Hf (space group P63/mmc, No. 194), silver diffusing by the vacancy mechanism, substituting for Hf, as a complex with a vacant Hf site by r2SCAN => magnetic moment of Ag (at the transition state) 0 μB, relaxation volume (at the transition state) -14.3 Å³, shortest Ag-Hf distance (at the transition state) 2.78 Å